Relaxed structures from a DFT study of these cases:
- an O vacancy with added H near the interface of monoclinic HfO2(001) on amorphous SiO2
- an O vacancy near the interface of monoclinic HfO2(001) on amorphous SiO2

They can include metastable forms and reference structures, such as a clean host or a free molecule. Learned potentials proposed many of the starting structures, and made any amorphous part.

A periodic cell (HHf50O177Si39, charge +3), relaxed in r2SCAN:
267
Lattice="11.4649 0 0 0.1224 11.5557 0 0 0 26.6217" pbc="T T T"
O 10.45 1.82 0.045
O 2.868 8.62 0.045
O 7.918 8.851 0.1
O 3.414 11.292 0.065
O 1.174 6.702 0.186
O 6.051 4.137 0.259
O 2.738 2.263 0.47
O 9.632 5.244 0.543
O 0.567 9.272 0.461
O 7.42 0.252 0.563
Hf 5.649 11.388 0.592
O 5.465 6.984 0.696
Hf 3.552 6.755 0.844
Hf 9.971 8.997 0.921
Hf 0.737 2.211 1.158
Hf 7.68 4.491 1.161
Hf 9.086 0.78 1.336
Hf 4.642 3.162 1.322
Hf 0.097 5.557 1.527
Hf 2.361 10.069 1.495
Hf 6.79 7.997 1.633
O 1.143 0.29 1.749
O 3.544 4.893 1.72
O 8.243 2.686 1.766
O 5.787 9.723 1.849
O 10.598 7.338 1.982
O 5.412 1.436 2.333
O 7.701 6.151 2.418
O 10.075 10.68 2.362
O 0.854 3.749 2.5
O 3.231 8.326 2.528
O 10.762 1.727 2.704
O 8.57 8.654 2.713
O 6.239 4.018 2.78
O 1.587 6.245 2.831
O 3.775 10.939 2.777
O 8.078 0.54 3.235
O 3.457 2.821 3.185
O 10.28 5.098 3.215
O 1.174 9.704 3.225
O 5.83 7.563 3.454
Hf 7.075 2.272 3.608
Hf 2.558 4.598 3.636
Hf 0.276 11.524 3.593
Hf 9.449 6.943 3.656
Hf 4.772 9.326 3.695
Hf 3.908 1.034 3.973
Hf 8.609 10.297 4.043
Hf 10.795 3.333 4.089
Hf 6.263 5.675 4.1
Hf 1.708 7.914 4.065
O 1.87 0.743 4.41
O 4.26 5.368 4.447
O 6.593 10.019 4.434
O 8.789 2.997 4.487
O 11.162 7.545 4.558
O 5.794 1.293 5.013
O 10.476 10.538 5.025
O 1.237 3.608 5.074
O 8.149 5.91 5.077
O 3.57 8.226 5.123
O 11.082 1.46 5.334
O 4.304 10.7 5.339
O 6.524 3.757 5.362
O 1.991 6.047 5.402
O 8.888 8.37 5.392
O 3.521 2.041 5.866
O 10.422 4.368 5.921
O 1.29 8.982 5.887
O 8.208 11.317 5.899
O 5.892 6.577 6.016
Hf 1.531 1.713 6.237
Hf 6.212 10.953 6.243
Hf 8.413 4.039 6.277
Hf 3.867 6.33 6.298
Hf 10.796 8.592 6.302
Hf 9.827 0.432 6.649
Hf 5.245 2.716 6.654
Hf 0.698 5.013 6.714
Hf 7.627 7.324 6.729
Hf 3.027 9.651 6.684
O 4.283 4.501 7.126
O 6.627 9.105 7.067
O 2.071 11.451 7.091
O 8.922 2.263 7.178
O 11.226 6.801 7.21
O 10.785 10.288 7.634
O 6.136 1.042 7.671
O 1.562 3.321 7.712
O 8.475 5.634 7.727
O 3.907 7.946 7.713
O 4.697 10.516 7.941
O 11.464 1.261 7.989
O 6.907 3.606 7.985
O 2.36 5.881 8.007
O 9.299 8.151 8.104
O 8.717 0.107 8.485
O 4.151 2.377 8.508
O 1.893 9.268 8.469
O 11.037 4.624 8.607
O 6.544 7.005 8.649
Hf 7.798 1.887 8.889
Hf 3.215 4.149 8.894
Hf 5.574 8.779 8.864
Hf 1.005 11.09 8.88
Hf 10.155 6.42 9.005
Hf 9.322 9.898 9.228
Hf 4.626 0.586 9.278
Hf 6.951 5.172 9.346
Hf 2.399 7.507 9.303
Hf 11.491 2.81 9.376
O 7.357 9.46 9.63
O 2.635 0.151 9.753
O 4.938 4.914 9.833
O 0.418 7.095 9.867
O 9.499 2.404 10.006
O 11.169 9.992 10.218
O 6.524 0.843 10.288
O 1.89 3.103 10.329
O 8.798 5.337 10.313
O 4.282 7.703 10.316
O 5.093 10.185 10.525
O 0.338 0.907 10.614
O 7.146 3.334 10.582
O 2.627 5.569 10.628
O 2.022 8.84 11.023
O 4.219 1.67 11.066
O 9.623 7.706 11.108
O 8.919 10.897 11.063
O 11.114 3.922 11.281
Hf 7.034 10.417 11.411
Hf 9.043 3.742 11.523
Hf 2.257 1.115 11.571
Hf 4.575 5.916 11.581
O 6.566 6.125 11.581
Hf 11.542 8.345 11.56
Hf 3.707 9.381 11.787
Hf 5.985 2.159 11.862
Hf 1.482 4.463 11.898
Hf 10.625 11.41 12.03
Hf 8.155 7.12 12.424
O 7.059 8.768 12.411
O 3.259 11.138 12.427
O 4.917 3.954 12.512
O 6.096 0.121 12.841
O 10.921 9.691 12.829
O 2.448 2.901 12.863
O 1.141 7.095 12.876
O 3.874 7.687 12.933
O 7.761 2.621 12.97
O 0.764 0.537 13.097
O 9.245 5.218 13.06
O 3.013 5.412 13.204
O 9.288 0.608 13.434
Si 3.866 3.293 13.611
Si 2.595 6.934 13.639
O 4.72 1.857 13.731
O 0.318 4.939 13.733
H 0.459 5.928 13.689
O 10.096 2.996 13.818
Si 8.821 1.979 14.088
Si 10.236 4.569 14.205
Si 5.343 0.419 14.258
O 1.767 9.757 14.251
O 8.5 7.29 14.354
Si 1.127 11.277 14.477
O 4.47 10.924 14.937
O 3.734 3.722 15.115
O 2.446 7.393 15.174
O 11.217 11.108 15.307
O 2.081 0.497 15.408
O 6.445 0.677 15.361
O 8.368 2.187 15.632
Si 1.855 8.846 15.625
O 10.158 4.821 15.767
O 9.28 9.299 15.787
Si 8.572 7.838 15.87
Si 3.373 11.178 16.139
O 0.37 8.735 16.221
Si 10.687 9.906 16.27
Si 6.973 1.777 16.415
O 5.953 3.041 16.465
Si 4.508 3.8 16.541
O 7.096 7.891 16.5
O 2.829 9.714 16.591
O 4.653 5.384 16.734
O 9.41 6.927 16.929
Si 10.376 5.664 17.167
O 3.79 0.509 17.359
O 0.434 6.184 17.355
O 3.513 3.12 17.603
O 4.812 7.893 17.65
O 10.538 10.487 17.734
O 7.124 1.064 17.843
Si 6.338 8.443 17.817
O 6.568 10.038 17.768
Si 4.348 6.371 17.983
Si 3.217 1.707 18.337
O 2.804 6.329 18.385
O 10.072 4.741 18.47
O 1.649 1.499 18.648
Si 1.253 6.509 18.736
Si 7.087 11.239 18.729
O 5.276 5.767 19.155
O 6.854 7.854 19.254
O 1.009 8 19.287
Si 10.139 10.843 19.25
O 8.534 10.943 19.378
O 10.745 0.673 19.598
O 4.072 1.707 19.683
Si 0.593 1.551 19.903
Si 10.896 4.507 19.89
O 0.707 5.504 19.869
O 5.951 11.311 19.864
O 0.039 3.04 20.057
Si 6.355 6.538 20.078
O 10.713 9.695 20.223
O 7.605 5.578 20.386
O 1.898 10.158 20.444
Si 0.71 9.038 20.476
Si 4.891 0.762 20.703
O 1.355 1.038 21.25
O 9.943 4.801 21.157
O 5.951 1.691 21.475
O 5.558 6.832 21.472
Si 2.297 11.228 21.616
O 3.901 11.53 21.603
Si 8.434 5.02 21.662
O 5.266 4.182 21.88
O 0.669 8.425 21.983
O 7.784 3.604 22.174
Si 6.282 3 22.338
Si 5.061 5.672 22.494
O 8.353 6.154 22.838
O 3.552 5.791 23.004
O 1.767 10.566 23.024
Si 0.789 9.278 23.358
O 5.978 5.741 23.833
O 6.017 2.484 23.863
O 10.809 9.76 23.896
Si 7.346 6.53 24.063
O 10.113 0.652 24.27
O 1.639 4.759 24.283
O 7.056 8.091 24.298
O 11.257 2.94 24.354
O 8.29 10.329 24.437
O 3.49 1.379 24.537
Si 3.18 5.166 24.459
O 1.334 8.326 24.549
O 10.609 5.425 24.737
Si 9.817 10.705 24.733
Si 4.752 2.408 24.837
O 4.037 3.845 24.873
Si 0.298 4.335 25.002
Si 11.065 1.573 25.143
Si 7.262 9.382 25.257
O 8.043 5.954 25.434
O 3.452 6.207 25.619
O 1.087 1.023 25.653
O 5.929 10.184 25.66
Si 9.628 6.149 25.783
Si 2.723 1.053 25.928
O 10.087 7.662 25.991
Si 1.37 8.176 26.145
O 5.161 1.802 26.318
O 9.961 10.729 26.365
O 0.522 4.056 26.616
